Computed values

formula	symmetry	system	theory	remark	formation enthalpy [eV/atom]	experiment
tetragonal Mn4LaCaGe4	P4/mmm, No. 123	-	HSE06	doubtful	-0.5	-
trigonal InTe2	P-3m1, No. 164	-	r²SCAN+D3(BJ)	-	-0.2	-
tetragonal ordered NiGe0.5Si0.5	P4/nmm, No. 129	-	r2SCAN	-	-0.3	-
hexagonal TaMn5	P-62m, No. 189	-	SevenNet-0 (machine-learned potential)	-	0.0	-
tetragonal Cr5Ta3	P4/mmm, No. 123	-	r2SCAN	-	0.2	-
tetragonal AlGa2AgLa	I-4m2, No. 119	-	LAK	-	-0.5	-
Zr3TaGa2C2	P-3m1	-	PET-OMat-S (machine-learned potential)	-	-0.7	-
cubic WTl2Br6	Fm-3m, No. 225	-	PET-OMat-S (machine-learned potential)	-	-0.8	-
orthorhombic Ag2Cd3Pd4	Immm, No. 71	-	PET-MAD-S 1.6 (machine-learned potential)	-	-0.3	-
Fr4Mg2Se3O	Cm	-	MS2	doubtful: it includes the strain energy of another functional's geometry	-1.4	-
tetragonal Pb4AlLi3La2	P-4m2, No. 115	-	SCAN+rVV10	doubtful: it includes the strain energy of another functional's geometry	-0.6	-
rhombohedral Sn4CaSe5	R-3m, No. 166	-	PET-OMat-S (machine-learned potential)	-	-0.7	-
CaMg2As2O8	R-3	-	LAK	doubtful: it includes the strain energy of another functional's geometry	-2.3	-
TlUF6	R-3	-	PBEsol	-	-3.1	-
rhombohedral ordered In0.75Al0.25Sb	R-3m, No. 166	-	PBEsol	-	0.0	-
tetragonal In2Ir2Ca	I4/mmm, No. 139	initialized in the I4/mmm phase	r2SCAN	-	-0.4	-
monoclinic Zr5TiC6	C2/m, No. 12	-	HSE06	doubtful: it includes the strain energy of another functional's geometry	-1.0	-
14H-SiC	P3m1, No. 156	-	PBEsol	-	-0.3	SiC (phase not stated): formation enthalpy = -65.3 kJ/mol (298 K, marked uncertain)
monoclinic WBaAs3	C2/m, No. 12	-	LDA	doubtful: it includes the strain energy of another functional's geometry	-0.2	-
Zn4SSeTe2	C2/m	-	r2SCAN	-	-0.4	-
cubic PbGaMg4	Fd-3m, No. 227	-	PBEsol	-	-0.1	-
cubic Zn6NAsBi2	Fm-3m, No. 225	-	r2SCAN	-	0.3	-
Sr3TiAl2O9	P-3m1	-	optB88-vdW	doubtful: it includes the strain energy of another functional's geometry	-3.3	-
tetragonal Pt2BaSb2	I4/mmm, No. 139	-	MS2	doubtful: it includes the strain energy of another functional's geometry	-0.7	-